| crystal | case | theory | remark | N↑ − N↓ in the atom's Voronoi cell [electrons] | spin-up minus spin-down s occupation in the atom's PAW sphere [electrons] | PAW-sphere p spin population of the atom [electrons] | integrated d spin density inside the atomic PAW sphere [electrons] |
|---|---|---|---|---|---|---|---|
| 4H-SiC | pair made of a silicon vacancy defect and the hydrogen interstitial, 4H polytype, charge 0, spin 3/2, on the hexagonal site of Si, about C3v symmetry, nucleus: Si with 4 C at 1.84 to 1.89 Å, 1.84 Å from the atom with the most spin, mean of 6 alike | HSE | a state with opposed spins is lower; not HSE06's ground state | 0.010 | -0.004 | -0.009 | 0.012 |